First-principles data

| Formula | Space group | Case | Method | Remark | Result |
|---|---|---|---|---|---|
| tetragonal ZrO2 | - | Mn at an interstitial site | DD-RSH-CAM | this charge state isn't settled | nearest-neighbour Mn–O distance, charge state 0 2.14 angstrom; nearest-neighbour Mn–O distance, charge state -1 2.11 angstrom |
| B4 ZnO | - | Mn replacing Zn | DFT-HSE06 | - | nearest-neighbour Mn–O distance, charge state +2 1.76 angstrom; distance of the Mn atom from the lattice site, charge +2 0.06 angstrom; nearest-neighbour Mn–O distance, charge state +1 1.87 angstrom; distance of the Mn atom from the lattice site, charge +1 0.04 angstrom; nearest-neighbour Mn–O distance, charge state 0 2.03 angstrom; distance of the Mn atom from the lattice site, charge 0 0.00 angstrom |
| anatase TiO2 | I41/amd | interstitial Mn | DD-RSH-CAM | - | nearest-neighbour Mn–O distance, charge state +7 1.79 angstrom; nearest-neighbour Mn–O distance, charge state +4 1.78 angstrom; nearest-neighbour Mn–O distance, charge state +3 1.83 angstrom; nearest-neighbour Mn–O distance, charge state +1 1.99 angstrom |
| ZnInGaO4 | R3m | interstitial Mn | DD-RSH-CAM | the guest may have taken a host atom's site; this charge state isn't settled | nearest-neighbour Mn–O distance, charge state +4 1.79 angstrom; nearest-neighbour Mn–O distance, charge state +3 1.85 angstrom |